Simulation summary

[r2SCAN] rubidium lithium zinc oxide (RbLiZn3O4) (space group Cm), (40-1) face (remark: may be polar): surface energy = 0.64 J m⁻²
[diffusion Monte Carlo on cohesion (with LDA's fixed nodes)] SiP (silicon monophosphide) (space group R3m): DMC cohesive energy = 4.18 eV per atom
[r2SCAN] strontium phosphide (SrP) (space group P-62m), (10-10) face: surface energy = 0.97 J m⁻²
[r2SCAN+rVV10] TaTe4 (tantalum tetratelluride) (space group P4/mcc): shear modulus G = 24.5 GPa, Young's modulus = 61.7 GPa